Calculated properties

* Mn2Ti3GeO12 (space group Cmmm): r²SCAN+U, with PBEsol+U's ε∞ highest zone-centre vibrational frequency including the LO shift 809 cm-1, static birefringence 2.11
* ScMo(BO3)2 (space group R-3): r²SCAN+U, with HSE06's ε∞ highest zone-centre vibrational frequency including the LO shift 1382 cm-1